Calculated properties

r2SCAN gives an In atom (bonded to 6 O; 3.80 Å from the defect) at interstitial H (charge -1; as H on metal; nearest metals In at 1.7 Å, Ga at 2.4 Å, In at 2.6 Å, In at 3.1 Å and In at 3.2 Å) in amorphous-phase InGaZnO4 (remark: not checked against measurements; a learned potential made the glass; usually not the lowest form at this charge; without the cell's charged background, about 0.2 eV higher per unit of positive charge; with the core hole its sign may differ) an initial-state In 1s binding-energy shift (relative to its element's mean in the defect-free film) of -0.47 eV and an initial-state In 1s binding-energy shift (relative to the same atom without the defect) of -0.61 eV.